- Ni3Si (space group Pm-3m), Cd on Ni's site: optB86b-vdW on r2SCAN geometries (remark: not checked against measurements) Cd impurity formation energy, referenced to bulk Cd and bulk Ni 1.96 eV
- tungsten disilicide (space group I4/mmm), vacancy-mediated migration of Ge, Si sublattice, paired with V_Si, rich limits at the elemental references or the onset of spontaneous vacancy formation, other compounds not considered: RPBE on r2SCAN geometries (remark: the same calculation in r2SCAN missed its lab check; may not be converged with the cell's size; diffusion in real samples may be far faster) activation energy for diffusion including vacancy formation in the tungsten-rich limit 1.89 eV, activation energy for diffusion including vacancy formation in the silicon-rich limit 2.35 eV